Computed values

| Crystal | Space group | Theory | Result |
|---|---|---|---|
| BaCu$_{2}$Se$_{2}$ | I4/mmm, No. 139 | r2SCAN | rms displacement along one axis at 298 K (Ba) 0.125 Å; rms displacement along one axis at 298 K (Cu) 0.161 Å; rms displacement along one axis at 298 K (Se) 0.111 Å |
| Ce$_{3}$La$_{4}$N$_{8}$Y | R-3m, No. 166 | r2SCAN | rms displacement along one axis at 298 K (La) 0.070 Å; rms displacement along one axis at 298 K (Ce) 0.065 Å; rms displacement along one axis at 298 K (Y) 0.069 Å; rms displacement along one axis at 298 K (N) 0.094 Å |
| InLiO$_{4}$Si | Pnma, No. 62 | r2SCAN | rms displacement along one axis at 298 K (Li) 0.132 Å; rms displacement along one axis at 298 K (In) 0.064 Å; rms displacement along one axis at 298 K (Si) 0.064 Å; rms displacement along one axis at 298 K (O) 0.081 Å |
| Sr4BiO7 | P21 | r2SCAN | rms displacement along one axis at 298 K (Sr) 0.089 Å; rms displacement along one axis at 298 K (Bi) 0.065 Å; rms displacement along one axis at 298 K (O) 0.108 Å |
| Ba3(PSe4)(PO4) | P-1 | r2SCAN | rms displacement along one axis at 298 K (Ba) 0.134 Å; rms displacement along one axis at 298 K (P) 0.110 Å; rms displacement along one axis at 298 K (O) 0.128 Å; rms displacement along one axis at 298 K (Se) 0.150 Å |
| Ca2MgBi2 | Cmc21 | r²SCAN+rVV10 | rms displacement along one axis at 298 K (Ca) 0.141 Å; rms displacement along one axis at 298 K (Mg) 0.124 Å; rms displacement along one axis at 298 K (Bi) 0.122 Å |
| AlN$_{2}$Sc$_{3}$ | P6$_{3}$/mmc, No. 194 | r2SCAN | rms displacement along one axis at 298 K (Sc) 0.060 Å; rms displacement along one axis at 298 K (Al) 0.115 Å; rms displacement along one axis at 298 K (N) 0.065 Å |
| lithium manganese hydroxysulfate (LiMn(SO$_{4}$)(OH)) | P2$_{1}$/c, No. 14 | r²SCAN+U | rms displacement along one axis at 298 K (Li) 0.125 Å; rms displacement along one axis at 298 K (Mn) 0.096 Å; rms displacement along one axis at 298 K (H) 0.154 Å; rms displacement along one axis at 298 K (S) 0.085 Å; rms displacement along one axis at 298 K (O) 0.108 Å |
| AlMgNO | Pca2$_{1}$, No. 29 | r2SCAN | rms displacement along one axis at 298 K (Mg) 0.071 Å; rms displacement along one axis at 298 K (Al) 0.059 Å; rms displacement along one axis at 298 K (O) 0.070 Å; rms displacement along one axis at 298 K (N) 0.064 Å |
| calcium ferrite (CaFe$_{2}$O$_{4}$) | Pnma, No. 62 | r²SCAN+U | rms displacement along one axis at 298 K (Ca) 0.071 Å; rms displacement along one axis at 298 K (Fe) 0.063 Å; rms displacement along one axis at 298 K (O) 0.070 Å |
| SSeTeZr | P2$_{1}$/m, No. 11 | r²SCAN+rVV10 | rms displacement along one axis at 298 K (Zr) 0.088 Å; rms displacement along one axis at 298 K (Te) 0.102 Å; rms displacement along one axis at 298 K (Se) 0.104 Å; rms displacement along one axis at 298 K (S) 0.089 Å |
| Ca5N2Se2 | C2/m | r2SCAN | rms displacement along one axis at 298 K (Ca) 0.107 Å; rms displacement along one axis at 298 K (N) 0.099 Å; rms displacement along one axis at 298 K (Se) 0.097 Å |
| F$_{2}$Ge$_{2}$Ho$_{3}$LiO$_{8}$ | C2/c, No. 15 | r2SCAN | rms displacement along one axis at 298 K (Li) 0.172 Å; rms displacement along one axis at 298 K (Ho) 0.065 Å; rms displacement along one axis at 298 K (Ge) 0.064 Å; rms displacement along one axis at 298 K (O) 0.082 Å; rms displacement along one axis at 298 K (F) 0.110 Å |
| CaB6O10 | P21/c | r2SCAN | rms displacement along one axis at 298 K (Ca) 0.100 Å; rms displacement along one axis at 298 K (B) 0.084 Å; rms displacement along one axis at 298 K (O) 0.097 Å |
| MoO$_{6}$Sc$_{2}$V | R3, No. 146 | r²SCAN+U | rms displacement along one axis at 298 K (Sc) 0.065 Å; rms displacement along one axis at 298 K (V) 0.059 Å; rms displacement along one axis at 298 K (Mo) 0.056 Å; rms displacement along one axis at 298 K (O) 0.072 Å |
| Cl$_{2}$CsO$_{3}$SeY | P2$_{1}$/c, No. 14 | r²SCAN+rVV10 | rms displacement along one axis at 298 K (Cs) 0.186 Å; rms displacement along one axis at 298 K (Y) 0.111 Å; rms displacement along one axis at 298 K (Se) 0.114 Å; rms displacement along one axis at 298 K (Cl) 0.184 Å; rms displacement along one axis at 298 K (O) 0.145 Å |
| FeH$_{8}$Mg$_{2}$Na$_{2}$ | Pbam, No. 55 | r2SCAN | rms displacement along one axis at 298 K (Na) 0.132 Å; rms displacement along one axis at 298 K (Mg) 0.095 Å; rms displacement along one axis at 298 K (Fe) 0.078 Å; rms displacement along one axis at 298 K (H) 0.163 Å |
| rubidium carbonate (Rb$_{2}$CO$_{3}$) | P2$_{1}$/c, No. 14 | r2SCAN | rms displacement along one axis at 298 K (Rb) 0.150 Å; rms displacement along one axis at 298 K (C) 0.125 Å; rms displacement along one axis at 298 K (O) 0.166 Å |
| Zr₂FePtBi₂ | I4̄2d | r2SCAN | rms displacement along one axis at 298 K (Zr) 0.070 Å; rms displacement along one axis at 298 K (Fe) 0.071 Å; rms displacement along one axis at 298 K (Pt) 0.068 Å; rms displacement along one axis at 298 K (Bi) 0.069 Å |
| thallium(I) oxide (Tl$_{2}$O) | R-3m, No. 166 | r²SCAN+rVV10 | rms displacement along one axis at 298 K (Tl) 0.129 Å; rms displacement along one axis at 298 K (O) 0.147 Å |
| Al$_{3}$Dy | R-3m, No. 166 | r2SCAN | rms displacement along one axis at 298 K (Dy) 0.068 Å; rms displacement along one axis at 298 K (Al) 0.085 Å |
| O$_{8}$Sr$_{6}$U | Fm-3m, No. 225 | r²SCAN+U | rms displacement along one axis at 298 K (Sr) 0.086 Å; rms displacement along one axis at 298 K (U) 0.062 Å; rms displacement along one axis at 298 K (O) 0.089 Å |
| PtSbSi | P2$_{1}$/c, No. 14 | r2SCAN | rms displacement along one axis at 298 K (Pt) 0.060 Å; rms displacement along one axis at 298 K (Si) 0.071 Å; rms displacement along one axis at 298 K (Sb) 0.066 Å |
| As$_{3}$Ca$_{3}$Y | P2$_{1}$3, No. 198 | r2SCAN | rms displacement along one axis at 298 K (Ca) 0.098 Å; rms displacement along one axis at 298 K (Y) 0.093 Å; rms displacement along one axis at 298 K (As) 0.091 Å |
| Cd2SeS | I-42d | r²SCAN+rVV10 | rms displacement along one axis at 298 K (Cd) 0.142 Å; rms displacement along one axis at 298 K (Se) 0.126 Å; rms displacement along one axis at 298 K (S) 0.124 Å |
| perovskite O$_{3}$SmTi | - | r²SCAN+U | rms displacement along one axis at 298 K (Sm) 0.069 Å; rms displacement along one axis at 298 K (Ti) 0.060 Å; rms displacement along one axis at 298 K (O) 0.079 Å |
| NiPd$_{2}$Te$_{2}$ | Ibam, No. 72 | r2SCAN | rms displacement along one axis at 298 K (Ni) 0.095 Å; rms displacement along one axis at 298 K (Pd) 0.111 Å; rms displacement along one axis at 298 K (Te) 0.092 Å |
| CoNbO$_{6}$Sr$_{2}$ | Fm-3m, No. 225 | r²SCAN+U | rms displacement along one axis at 298 K (Sr) 0.078 Å; rms displacement along one axis at 298 K (Co) 0.047 Å; rms displacement along one axis at 298 K (Nb) 0.051 Å; rms displacement along one axis at 298 K (O) 0.083 Å |
| DyMgSn | I4/mmm, No. 139 | r2SCAN | rms displacement along one axis at 298 K (Dy) 0.084 Å; rms displacement along one axis at 298 K (Mg) 0.101 Å; rms displacement along one axis at 298 K (Sn) 0.083 Å |
| CrO$_{6}$SbTi | P4$_{2}$nm, No. 102 | r²SCAN+U | rms displacement along one axis at 298 K (Cr) 0.053 Å; rms displacement along one axis at 298 K (Ti) 0.059 Å; rms displacement along one axis at 298 K (Sb) 0.050 Å; rms displacement along one axis at 298 K (O) 0.069 Å |
| pyrochlore neodymium stannate | - | r2SCAN | rms displacement along one axis at 298 K (Nd) 0.072 Å; rms displacement along one axis at 298 K (Sn) 0.053 Å; rms displacement along one axis at 298 K (O) 0.074 Å |
| Ca$_{5}$SSe$_{4}$ | Immm, No. 71 | r²SCAN+rVV10 | rms displacement along one axis at 298 K (Ca) 0.093 Å; rms displacement along one axis at 298 K (Se) 0.087 Å; rms displacement along one axis at 298 K (S) 0.090 Å |